First-principles data

Ac3GeS2 (Pmma) | r2SCAN | ΔHf: -1.89 eV atom⁻¹